Computed values

At the r2SCAN level, MnCo2Bi3S6 (space group C2/m) shows a net moment of 0.32 μB/atom.
At the r2SCAN level, BAl2Sb2As (space group P3m1) shows a shear modulus (Hill average) of 27.73 GPa, a Young's modulus (Hill average) of 72.53 GPa, an elastic constant C11 of 87.13 GPa, an elastic constant C12 of 49.09 GPa, an elastic constant C13 of 34.28 GPa and an elastic constant C33 of 170.0 GPa.
According to r2SCAN, Y3Pd2Cd4 (space group C2/m) has a density of 7.493 g/cm³, a mean distance to the nearest neighbour of 2.851 Å, a lattice constant a of 13.64 Å, a lattice constant b of 3.994 Å, a lattice constant c of 9.257 Å and a β of the conventional cell of 125.3 °.
According to rev-vdW-DF2, C5N4 (space group R3c) (+1% biaxial strain in the (11-20) plane) has a volume of 14.3 Å³/atom.
According to PBEsol, NbVO4 (space group Pmn21) has a bulk modulus of 93 GPa.
At the r²SCAN+D3(BJ) level, ZrSnS4 (space group C2/m) shows a shear modulus (Hill average) of 21.30 GPa, a Young's modulus (Hill average) of 53.23 GPa and a Poisson's ratio (Hill average) of 0.249.
According to r²SCAN+rVV10, chromium thiobromide (space group C2/m) has a mean electron mass of 0.64 m_e.
According to PET-OMat-S (machine-learned potential), AgIn5 (space group Cmmm) (remark: doubtful: it relaxed to a cell whose proportions differ from the given one's by over 8%) has an energy of formation of 0.02 eV/atom.